According to DFT (PBEsol), HfPdPb in F-43m (remark: doubtful: the gap is so narrow that the bands may be inverted) has a harmonic mean of the directional hole effective masses of 0.420 m0.
At the mBJ level, B3 beryllium telluride (+2% uniaxial strain parallel to [111]) shows a harmonic mean of the directional hole effective masses of 0.329 m0.
At the DFT (PBEsol) level, otavite (cadmium(II) carbonate) in R-3c shows a harmonic mean of the directional hole effective masses of 1.641 m0.
Experimentally, unstrained SiC (3C, F-43m) has a hole mass of 0.45 m_e. At the DFT (PBEsol) level, zinc-blende carborundum (-2.4% biaxial strain parallel to (001)) (remark: doubtful) shows a harmonic mean of the directional hole effective masses of 0.501 m0.
According to DFT (PBEsol), BeZnSe2 in R3m (+1.5% biaxial strain in the (0001) plane) has a harmonic mean of the directional hole effective masses of 0.331 m0, a strain energy of 3.721 meV atom⁻¹ and a mean in-plane stress (negative in compression) of 2.081 GPa.
According to PW91, GaB2P3 in I-4m2 has a harmonic mean of the directional hole effective masses of 0.263 m0.
According to DFT (PBE), LiO3Br in R3m has a harmonic mean of the directional hole effective masses of 2.164 m0, a second-order elastic constant C11 of 48.16 GPa, a second-order elastic constant C12 of 26.19 GPa, a second-order elastic constant C13 of -4.24 GPa and a second-order elastic constant C33 of 20.02 GPa.
According to DFT (r2SCAN), InAl2PAs2 in I-4m2 (+1.5% biaxial strain parallel to (001)) has a harmonic mean of the directional hole effective masses of 0.252 m0.
According to PBE+D3(BJ), rutile magnesium difluoride has a harmonic mean of the directional hole effective masses of 3.008 m0.
According to optB88-vdW, rock-salt calcium monoselenide (+1.5% uniaxial strain parallel to [001]) has a harmonic mean of the directional hole effective masses of 0.398 m0, a strain energy of 1.899 meV atom⁻¹ and a uniaxial stress (tension positive) of 1.514 GPa.
According to DFT (PBE), CaF2 (calcium difluoride) in Fm-3m (-0.5% biaxial strain parallel to (001)) (remark: doubtful) has a harmonic mean of the directional hole effective masses of 2.017 m0.
At the DFT (r2SCAN) level, chalcopyrite lithium gallium ditelluride shows a harmonic mean of the directional hole effective masses of 0.373 m0.
At the DFT (PBEsol) level, rock-salt BaS in Fm-3m (+2% biaxial strain in the (001) plane) shows a harmonic mean of the directional hole effective masses of 0.543 m0, a polycrystalline shear modulus in the Voigt-Reuss-Hill approximation of 24.93 GPa, a VRH Young's modulus of 61.85 GPa, a strain energy of 7.877 meV atom⁻¹ and a mean in-plane stress (negative in compression) of 2.038 GPa.
According to TPSS, the scandium indium nitride Sc2InN3 in I4/mmm (remark: doubtful) has a harmonic mean of the directional hole effective masses of 0.487 m0.
According to DFT (PBEsol), Sr2ZnN2 in I4/mmm (remark: doubtful) has a harmonic mean of the directional hole effective masses of 0.741 m0.
Experiment gives unstrained ZnO (P63mc) a hole mass of 0.59 m_e (overall value), a shear modulus of 44.3 GPa, a Young's modulus of 127 GPa, a C11 of 210 GPa (single crystal) and a C12 of 117.7 GPa (300 K). According to DFT (PBEsol), wurtzite zinc monoxide (-0.75% biaxial strain parallel to (0001)) has a harmonic mean of the directional hole effective masses of 0.409 m0, a polycrystalline shear modulus in the Voigt-Reuss-Hill approximation of 38.78 GPa, a VRH Young's modulus of 107.2 GPa, a second-order elastic constant C11 of 204.5 GPa and a second-order elastic constant C12 of 130.0 GPa.
According to DFT (r2SCAN), Li2SiN2 in I4/mmm has a harmonic mean of the directional hole effective masses of 1.305 m0.
At the DFT (PBE) level, Ba2AlTaO6 (barium aluminum tantalate) in Fm-3m (remark: doubtful) shows a harmonic mean of the directional hole effective masses of 1.211 m0.
As measured, PbSe (Fm-3m) has a hole mass of 0.34 m_e (300 K). According to SCAN, rock-salt PbSe in Fm-3m has a harmonic mean of the directional hole effective masses of 0.123 m0.
At the BLYP level, InB3P4 in P-43m (remark: doubtful: the gap is so narrow that the bands may be inverted) shows a harmonic mean of the directional hole effective masses of 0.285 m0.
At the PBEsol+U level, layered LiCoO2 in R-3m shows a harmonic mean of the directional hole effective masses of 3.439 m0.
According to DFT (PBEsol), defect chalcopyrite cadmium indium selenide has a harmonic mean of the directional hole effective masses of 0.219 m0.
Experiment gives unstrained CdTe (F-43m) a hole mass of 0.72 m_e. At the RPBE level, zinc-blende CdTe in F-43m (+1.5% biaxial strain in the (001) plane, other dimensions held) shows a harmonic mean of the directional hole effective masses of 0.152 m0.
At the DFT (PBEsol) level, Al2BP3 in I-4m2 (+1% [100] uniaxial strain, lateral dimensions fixed) shows a harmonic mean of the directional hole effective masses of 0.332 m0, a strain energy of 0.982 meV atom⁻¹ and a uniaxial stress (tension positive) of 1.838 GPa.